Computed values

At the hybrid DFT (HSE06) level, a ClHgTl(100) slab (space group P4/nmm) (8.7 Å thick film) shows a VBM depth below vacuum of 5.35 eV.

At the WC level, a nanosheet of ordered PtS1.5Se0.5 (space group Cm) (1-layer) (remark: doubtful) shows a VBM depth below vacuum of 6.28 eV.

At the DFT (PBEsol) level, an Ag2Na2Se4Th(001) slab (space group C2/m) (13.9 Å thick film) shows a VBM depth below vacuum of 3.76 eV.

According to r2SCAN+SOC, an AuCl2K(010) slab (space group C2/m) (14.8 Å thick film) has a VBM depth below vacuum of 5.87 eV.

According to r2SCAN+D3(BJ), a nanosheet of AsGeSe (space group C2/m) (5-layer slab) has a VBM depth below vacuum of 4.96 eV.

According to DFT (r2SCAN), a Sc2Se2Te(100) slab (space group Immm) (7.8 Å thick film) has a VBM depth below vacuum of 5.08 eV.

According to r2SCAN+rVV10, the (100) surface of ScTaCo2Bi2 (space group Pmn21) (8.6 Å film) has a VBM depth below vacuum of 4.24 eV.

According to HSE06+SOC, a sheet of NbMo2Se6 has a VBM depth below vacuum of 5.74 eV.